## Al2Mo [P-3m1]
EAM (force field) results
remark: doubtful; without LO-TO splitting
highest zone-center phonon frequency: 280 cm⁻¹

## ordered PbS0.5Se0.5 [P4/nmm]
r2SCAN+rVV10 results
remark: without LO-TO splitting
highest zone-center phonon frequency: 188 cm⁻¹